Al₂O₃/Al₀.₂₅Ga₀.₇₅N(0001) interface with a nearby nitrogen vacancy, 6.1 Å into the Al0.25Ga0.75N from interface 2, the N face, (000-1), of Al0.25Ga0.75N against Al2O3, at a site bonded to 1 Al + 3 Ga | HSE (remark: one site in one model; a metastable level; this method missed its lab check) | position of the vertical +2 → +1 level above the top of the valence band of Al₀.₂₅Ga₀.₇₅N: 1.63 eV | structural relaxation energy after vertical charging, q = +2 to q = +1: 1.03 eV | position of the vertical +1 → +2 level above the top of the valence band of Al₀.₂₅Ga₀.₇₅N: -0.34 eV | structural relaxation energy after vertical charging, q = +1 to q = +2: 0.93 eV | total mass-weighted displacement, +2/+1: 3.4 amu^½ Å
an Al vacancy near the interface of SiO2 on the polar faces of Al0.25Ga0.75N, 3.9 Å into the Al0.25Ga0.75N from interface 2, the N face, (000-1), of Al0.25Ga0.75N against SiO2, at a site bonded to 4 N | HSE (remark: one site in one model; the defect moves or rebonds away from this site; not converged with the cell's size; this method missed its lab check) | position of the vertical +4 → +3 level above the top of the valence band of Al₀.₂₅Ga₀.₇₅N: 0.78 eV | structural relaxation energy after vertical charging, q = +4 to q = +3: 0.76 eV | total mass-weighted displacement, +4/+3: 1.7 amu^½ Å
an Al vacancy near the interface of Si3N4 on the polar faces of Al0.25Ga0.75N, 3.9 Å into the Al0.25Ga0.75N from interface 2, the N face, (000-1), of Al0.25Ga0.75N against Si3N4, at a site bonded to 4 N | HSE (remark: one site in one model; a metastable level; the defect moves or rebonds away from this site; this method missed its lab check; includes rebonding) | position of the vertical +2 → +1 level above the top of the valence band of Al₀.₂₅Ga₀.₇₅N: 2.67 eV | structural relaxation energy after vertical charging, q = +2 to q = +1: 1.72 eV | total mass-weighted displacement, +2/+1: 10.9 amu^½ Å